First-principles data

According to DFT-r2SCAN, Ni₂Ge₃Si [Aem2, No. 39] (under an applied pressure of 1.5 GPa) has a density of states within about 0.4 eV of the Fermi level of 0.335 states/eV per atom. At the DFT-r2SCAN level, Y2Cu2S5 [P42/m] shows a density of states within about 0.4 eV of the Fermi level of 0.300 states/eV per atom, an elastic constant C11 of 109.6 GPa, an elastic constant C12 of 66.09 GPa, an elastic constant C13 of 51.23 GPa, an elastic constant C33 of 171.1 GPa and an elastic constant C44 of -11.17 GPa.